Computed values

According to HSE06, Hf2TaSe3Te3 in P3m1 has a density of states within about 0.2 eV of the Fermi level of 0.308 states/eV per atom. At the LDA level, CuZnGa2 in Cmcm ((010)-plane biaxial strain: -3%) shows a density of states within about 0.2 eV of the Fermi level of 0.264 states/eV per atom. At the r²SCAN level, Pb2SiC in R3m (under 1.5 GPa pressure) shows a density of states within about 0.2 eV of the Fermi level of 0.284 states/eV per atom. At the PBEsol level, B2 TiRu (uniaxial ε_[111] = +1.5%, ε⊥ = 0) shows a density of states within about 0.2 eV of the Fermi level of 0.254 states/eV per atom, a mean Fermi velocity of 7.226 10⁵ m/s, an energy relative to the unstrained cell of 2.858 meV/atom and a uniaxial stress, positive in tension of 5.056 GPa. At the v2-sregTM level, VPt2SSe5 in Cm shows a density of states within about 0.2 eV of the Fermi level of 0.190 states/eV per atom, a spin polarisation near the Fermi level of 56.49 % and a largest spin moment on one atom of 1.197 μB. According to LAK, PtPd3Ga4 in R3 has a density of states within about 0.2 eV of the Fermi level of 0.230 states/eV per atom. At the PBEsol level, Pd7PbP2 in I4/mmm (+2.4% biaxial strain in the (001) plane, other dimensions held) (remark: doubtful) shows a density of states within about 0.2 eV of the Fermi level of 0.474 states/eV per atom. According to r²SCAN+rVV10, LaNi in P6_3/mmc has a density of states within about 0.2 eV of the Fermi level of 0.911 states/eV per atom and a mean Fermi velocity of 3.725 10⁵ m/s. At the HSE06 level, DyAuPb in F-43m shows a density of states within about 0.2 eV of the Fermi level of 2.353 states/eV per atom, a spin polarisation near the Fermi level of -96.80 % and a largest spin moment on one atom of 4.926 μB. At the TM level, Pd2CuIn in P4/mmm ((110)-plane biaxial strain: -1%) shows a density of states within about 0.2 eV of the Fermi level of 0.212 states/eV per atom and a mean Fermi velocity of 6.336 10⁵ m/s. According to PBEsol, TiZn7 in Fm-3m has a density of states within about 0.2 eV of the Fermi level of 0.695 states/eV per atom. At the LDA level, Ti3Fe2Pd in P4/mmm shows a density of states within about 0.2 eV of the Fermi level of 0.667 states/eV per atom. At the LDA level, CoNiPd2 in P-6m2 shows a density of states within about 0.2 eV of the Fermi level of 1.463 states/eV per atom, a spin polarisation near the Fermi level of -78.53 % and a largest spin moment on one atom of 1.877 μB. At the PBEsol level, TaRh2 in Cmmm ((100)-plane biaxial strain: +0.75%) shows a density of states within about 0.2 eV of the Fermi level of 0.521 states/eV per atom, an energy relative to the unstrained cell of 1.843 meV/atom and a mean in-plane stress, positive in tension of 2.734 GPa. According to PBEsol, Au5Zn in P-62m (uniaxial ε_[0001] = -1.5%, ε⊥ = 0) has a density of states within about 0.2 eV of the Fermi level of 0.276 states/eV per atom, an energy relative to the unstrained cell of 2.774 meV/atom and a uniaxial stress, positive in tension of -3.222 GPa. At the r²SCAN level, WSi in P213 (+4.5% uniaxial strain along [111]) shows a density of states within about 0.2 eV of the Fermi level of 0.573 states/eV per atom, an energy relative to the unstrained cell of 30.02 meV/atom and a uniaxial stress, positive in tension of 14.61 GPa. At the TM level, Ta4VMn5 in P4/mmm shows a density of states within about 0.2 eV of the Fermi level of 0.277 states/eV per atom. According to LDA, TaTiCoIn in P4mm has a density of states within about 0.2 eV of the Fermi level of 0.894 states/eV per atom, a mean Fermi velocity of 2.434 10⁵ m/s and a largest spin moment on one atom of 0.000 μB. According to PBEsol, Pt4NiCd in P4/mmm has a density of states within about 0.2 eV of the Fermi level of 0.925 states/eV per atom and a largest spin moment on one atom of 0.766 μB. At the HSE06 level, FePd4Co4 in C2/m shows a density of states within about 0.2 eV of the Fermi level of 0.315 states/eV per atom, a spin polarisation near the Fermi level of -36.69 % and a largest spin moment on one atom of 3.568 μB. According to r²SCAN, TaFe2P2 in P-3m1 has a density of states within about 0.2 eV of the Fermi level of 0.885 states/eV per atom. When Fe0.5Ni0.5 (alloy, Fm-3m) is measured, the ordered moment is 2.54 μB (single crystal, for Fe, 300 K, disordered, neutron scattering). At the TPSS level, L10 FeNi in P4/mmm shows a density of states within about 0.2 eV of the Fermi level of 0.574 states/eV per atom, a mean Fermi velocity of 5.222 10⁵ m/s, a spin polarisation near the Fermi level of -48.65 % and a largest spin moment on one atom of 2.735 μB. According to TM, Pd3Cu3Sn2 in Pmmm (lattice fixed to that of Ni3Cu3Sn2) has a density of states within about 0.2 eV of the Fermi level of 0.363 states/eV per atom. According to HSE06, Ag2Al in Pmmn ((001)-plane biaxial strain: -1.5%) has a density of states within about 0.2 eV of the Fermi level of 0.288 states/eV per atom. According to AM05, ordered InSb0.2As0.8 in I4/mmm has a density of states within about 0.2 eV of the Fermi level of 0.565 states/eV per atom. At the PBEsol level, YRu2Cd3 in P6/mmm shows a density of states within about 0.2 eV of the Fermi level of 1.024 states/eV per atom, a shear modulus (Hill average) of 39.01 GPa, a Young's modulus (Hill average) of 105.6 GPa, an elastic constant C11 of 153.8 GPa, an elastic constant C12 of 106.4 GPa and an elastic constant C13 of 84.44 GPa. At the WC level, IrCoAl2 in P4/mmm ((001)-plane biaxial strain: +3%) shows a density of states within about 0.2 eV of the Fermi level of 0.301 states/eV per atom, a mean Fermi velocity of 4.370 10⁵ m/s, a spin polarisation near the Fermi level of 25.89 % and a largest spin moment on one atom of 0.389 μB. According to BEEF-vdW, MoRh6Ga in P4/mmm (under uniaxial strain of +2.4% in the [100] direction) has a density of states within about 0.2 eV of the Fermi level of 0.692 states/eV per atom. At the PBEsol+SOC level, NiAs-type ScTe (under uniaxial strain of -0.8% in the [11-20] direction) shows a density of states within about 0.2 eV of the Fermi level of 0.849 states/eV per atom. At the TASK level, PtTaF6 in C2/m ((100)-plane biaxial strain: -2.4%) shows a density of states within about 0.2 eV of the Fermi level of 0.500 states/eV per atom. According to r²SCAN, Cu2CdGeSe2Te2 in Fmm2 (under uniaxial strain of -2.4% in the [100] direction) has a density of states within about 0.2 eV of the Fermi level of 0.025 states/eV per atom, an energy relative to the unstrained cell of 3.158 meV/atom and a uniaxial stress, positive in tension of -1.611 GPa. At the LAK level, Ca2Ir3As4 in P4mm (lattice fixed to that of Ca2Co3As4) shows a density of states within about 0.2 eV of the Fermi level of 0.338 states/eV per atom.